DFT results

Crystal & Symmetry & System & Functional & Remark & Result \\
\hline
C & Fd-3m & O on C's site next to S on C's site & r2SCAN & O_C–S_C(-2) has rearranged away from the named sites & binding energy (positive if they attract) (O_C(-2) + S_C(0) → O_C–S_C(-2)) 5.98 eV \\
baddeleyite (zirconium(IV) oxide) & - & F_i-C_O complex & HSE06 & C_O–F_i(0) can rearrange into a lower defect; the host may rearrange around C_O–F_i(0); C_O–F_i can rearrange into a lower defect; F_i can rearrange into a lower defect & binding energy (positive if they attract) (C_O(+1) + F_i(-1) → C_O–F_i(0)) 1.89 eV \\
monoclinic hafnium(IV) oxide & P21/c & W_Hf-Sr_Hf complex & HSE06 & the host may rearrange around Sr_Hf(0) & binding energy (positive if they attract) (between neutral defects) 5.10 eV \\
beta-Ga2O3 & C2/m & C on O's site next to a vacancy of O & HSE06 & C_O–v_O(+6) may not be converged; the host may rearrange around C_O–v_O(+6) & binding energy (positive if they attract) (C_O(+4) + v_O(+2) → C_O–v_O(+6)) -1.97 eV \\
beta-Si3N4 & P63/m & P on Si's site next to a vacancy of Si & PBE0 & the host may rearrange around P_Si–v_Si(-2); P_Si–v_Si can rearrange into a lower defect; v_Si can rearrange into a lower defect & binding energy (positive if they attract) (P_Si(+1) + v_Si(-3) → P_Si–v_Si(-2)) 2.30 eV \\
alpha-gallium mononitride & - & Si_Ga-S_N complex & r2SCAN & - & binding energy (positive if they attract) (S_N(+1) + Si_Ga(+1) → S_N–Si_Ga(+2)) -0.77 eV \\
low quartz (silicon(IV) oxide) & - & C_O-As_Si complex & r2SCAN & As_Si–C_O(-3) has rearranged away from the named sites; the host may rearrange around As_Si–C_O(-3); As_Si–C_O(-3) may not be converged; As_Si–C_O can rearrange into a lower defect & binding energy (positive if they attract) (As_Si(-1) + C_O(-2) → As_Si–C_O(-3)) -0.74 eV \\
hafnium zirconate & Pc & W_Hf-Ga_Hf complex, an ordered alloy & HSE06 & a level of Ga_Hf–W_Hf may be missing & binding energy (positive if they attract) (Ga_Hf(0) + W_Hf(+2) → Ga_Hf–W_Hf(+2)) 0.39 eV; binding energy (positive if they attract) (Ga_Hf(-1) + W_Hf(+2) → Ga_Hf–W_Hf(+1)) 0.69 eV; binding energy (positive if they attract) (Ga_Hf(-1) + W_Hf(+1) → Ga_Hf–W_Hf(0)) 0.42 eV; binding energy (positive if they attract) (Ga_Hf(-1) + W_Hf(0) → Ga_Hf–W_Hf(-1)) 0.05 eV; binding energy (positive if they attract) (Ga_Hf(-1) + W_Hf(-1) → Ga_Hf–W_Hf(-2)) 0.00 eV \\
zinc-blende SiGe & F-43m & P on Si's site next to interstitial F, an ordered alloy & r2SCAN & P_Si(+1) can rearrange into a lower defect; F_i can rearrange into a lower defect & binding energy (positive if they attract) (P_Si(+1) + F_i(-1) → P_Si–F_i(0)) 0.33 eV \\
indium gallium zinc oxide & P2/m & W_In-Sn_In complex, an ordered alloy & HSE06 & - & binding energy (positive if they attract) (Sn_In(+1) + W_In(+2) → Sn_In–W_In(+3)) -0.69 eV; binding energy (positive if they attract) (Sn_In(+1) + W_In(+1) → Sn_In–W_In(+2)) -0.37 eV \\
theta-Al2O3 & C2/m & Hf on Al's site next to interstitial H & HSE06 & - & binding energy (positive if they attract) (Hf_Al(+1) + H_i(+1) → Hf_Al–H_i(+2)) -0.55 eV; binding energy (positive if they attract) (Hf_Al(+1) + H_i(-1) → Hf_Al–H_i(0)) 1.28 eV; binding energy (positive if they attract) (Hf_Al(0) + H_i(-1) → Hf_Al–H_i(-1)) 0.79 eV; binding energy (positive if they attract) (Hf_Al(-1) + H_i(-1) → Hf_Al–H_i(-2)) 0.10 eV \\
wurtzite zinc monoxide & - & F_O-Al_Zn complex & r2SCAN & - & binding energy (positive if they attract) (Al_Zn(+1) + F_O(+1) → Al_Zn–F_O(+2)) -0.78 eV \\
anatase titanium(IV) oxide & - & N_O-Al_Ti complex & HSE06 & - & binding energy (positive if they attract) (Fermi level at the conduction band's bottom) -0.34 eV \\
CuAu-I ordered InGaAs2 & - & Zn_Ga-Si_Ga complex, an ordered alloy & HSE06 & - & binding energy (positive if they attract) (Fermi level at the valence band's top) 0.30 eV; binding energy (positive if they attract) (Fermi level at mid-gap) 0.30 eV; binding energy (positive if they attract) (Fermi level at the conduction band's bottom) 0.30 eV; binding energy (positive if they attract) (between neutral defects) 0.93 eV \\
2H-MoS2 & P63/mmc & Cl on S's site next to a vacancy of Mo & r2SCAN & - & binding energy (positive if they attract) (Cl_S(+1) + v_Mo(-1) → Cl_S–v_Mo(0)) 1.63 eV; binding energy (positive if they attract) (Cl_S(+1) + v_Mo(-2) → Cl_S–v_Mo(-1)) 2.04 eV; binding energy (positive if they attract) (Cl_S(0) + v_Mo(-2) → Cl_S–v_Mo(-2)) 2.15 eV \\
diamond cubic elemental silicon & - & Ge_Si-Al_Si complex & HSE06 & - & binding energy (positive if they attract) (Fermi level at the valence band's top) 0.05 eV; binding energy (positive if they attract) (Fermi level at mid-gap) 0.05 eV; binding energy (positive if they attract) (Fermi level at the conduction band's bottom) 0.05 eV; binding energy (positive if they attract) (between neutral defects) 0.05 eV \\